Formula & Symmetry & Case & Theory & Result & measured \\
\hline
γ-germanium(II) telluride & Pnma & - & rev-vdW-DF2 & ΔE$_f$ -0.09 eV atom⁻¹ & GeTe (R3m): formation enthalpy -7.8 kcal/mol (298 K) \\
hexagonal copper monobromide & P6$_3$/mmc & - & HSE06 & theoretical E$_g$ (direct) 2.123 eV & CuBr (cubic, F-43m): band gap 2.94 eV (300 K, direct) \\
HfSnS2Se2 & P2/m & -1.5% biaxial strain in the (100) plane & r2SCAN & theoretical electronic band gap 0.00 eV & - \\
ZrSSe & - & sheet & HSE06 & conduction band minimum below the vacuum level 4.97 eV & - \\
tetragonal Sr$_2$TiRuO$_6$ & P4/mbm & - & TPSS & density of states N(E) averaged over approximately E$_F$ ± 0.4 eV 0.208 states/eV per atom & - \\
In3GaAs3P & Amm2 & - & PBEsol & bulk modulus K 61 GPa & - \\
orthorhombic Hf$_2$NbCN$_2$ & Imm2 & - & PET-OMAD-S (machine-learned potential) & bulk modulus K 262 GPa & - \\
monoclinic Nb$_3$WNi$_4$Si$_4$ & Pm & - & LDA & density of states N(E) averaged over approximately E$_F$ ± 0.4 eV 0.567 states/eV per atom & - \\
tetragonal BaSrHfSnO$_6$ & P4$_2$/m & - & SevenNet-l3i5 (machine-learned potential) & highest phonon frequency at q = 0 for the cell used in the calculation 774.0 cm⁻¹; energy per atom referenced to the I-4 atomic arrangement 0.886 meV/atom & - \\
zinc-blende SiGe & - & - & AM05 & theoretical electronic band gap 0.48 eV & Si0.5Ge0.5 (alloy, amorphous): optical gap 1.43 eV (film, hydrogenated a-Si,Ge:H, about 50 at.% Ge, magnetron sputtered, Tauc plot) \\
TaWRu2Co2 & Imm2 & - & r2SCAN & density of states N(E) averaged over approximately E$_F$ ± 0.2 eV 0.956 states/eV per atom; spin polarisation of the electronic states near the Fermi level -3.47 %; maximum spin magnetic moment on a single atom 1.548 Bohr magnetons & - \\
B4 magnesium monoxide & - & - & HSE06@PBE & theoretical electronic band gap 5.06 eV & MgO (Fm-3m): band gap 7.7 eV (approximate) \\
Zr$_2$InC MAX phase & P6$_3$/mmc & +1.5% (0001) biaxial strain & vdW-DF-cx & theoretical electronic band gap 0.00 eV & - \\
tetragonal ReGe$_2$ & I4/mmm & - & PBEsol & V/N 14.7 Å³/atom & - \\
rhombohedral SnGeS$_2$ & R3m & - & HSE06@PBE & theoretical E$_g$ (direct) 0.464 eV & - \\
L12 TiNi$_3$ & - & - & LDA & theoretical electronic band gap 0.00 eV & - \\